Calculated properties

PET-MAD-S 1.6+D3(BJ) (machine-learned potential) predicts that a 2D slab of ZrSn2S2Se4 (Cm, monoclinic) (1L nanosheet) has an E_form of -0.78 eV per atom.
HSE06+D3 gives HfPt2S3Se3 (Cm, monoclinic) a theoretical VBM–CBM gap of 1.42 eV.
r2SCAN gives substitutional Ba on the Sr site (Ba_{Sr}) in tetragonal SrCuO2 (1 in every 8 substituted) a unit-cell edge length a of 3.915 Å, a lattice constant c of 3.499 Å, an average nearest-neighbor distance at the 8-coordinate dopant site of 2.701 Å and a volume change per atom of 1.925 %.
DD-RSH-CAM predicts that Cu2GaAlS4 (I-42m, tetragonal) has a theoretical widest band gap in the vicinity of the Fermi level of 2.837 eV and a theoretical energy of the lowest unoccupied state relative to the highest occupied state of 2.837 eV.
PBEsol gives the (010) surface plane of La6C2N (C2/m, monoclinic) (3.6 Å thick film) an electronic density of states near the Fermi level (within about 0.2 eV) of 1.407 states/eV per atom.
PBEsol predicts that a film with its surfaces parallel to the (010) planes of Sc3In2Se6 (≈12-Å-thick layer, indices in the ordered crystal's lattice basis) has an electronic density of states near the Fermi level (within about 0.2 eV) of 0.301 states/eV per atom.
MACE-MPA-0 (machine-learned potential) gives YMoAs3 (P21/m, monoclinic) a volume of 30.3 Å³/atom.
HSE06 gives a neutral Ag vacancy in CaAg2ZnF8 (C2/m) (24-atom cell, from the pure elements) (remark: doubtful: it includes the strain energy of another functional's geometry) a formation energy of 2.09 eV.
HSE06 predicts that substitutional In on the Hg site (In_{Hg}) in ordered Mg0.75Hg0.25Te (P-43m, cubic) (1 in every 4 substituted) (remark: doubtful) has a net spin magnetic moment per cell of 1 μ_B.
r2SCAN gives substitutional Ta on the Ge site (Ta_{Ge}) in Cu2ZnGeTe4 (I-42m, tetragonal) (1 in every 4 substituted) a unit-cell edge length a of 6.057 Å, a lattice constant c of 11.97 Å, an average nearest-neighbor distance at the 4-coordinate dopant site of 2.657 Å and a volume change per atom of 0.824 %.
PET-OMAD-S (machine-learned potential) predicts that a neutral vacancy on the Nb sublattice (V_{Nb}) (site 2 of 5) in TaNb14Sn (P4/mmm, tetragonal) (32-atom simulation cell, with respect to the elemental phases) has a formation energy of 2.16 eV.
rev-vdW-DF2 predicts that a neutral vacancy on the In sublattice (V_{In}) in LaRhIn (P31m, trigonal) (27-atom simulation cell, with respect to the elemental phases) (remark: doubtful: it includes the strain energy of another functional's geometry) has a formation energy of 1.99 eV.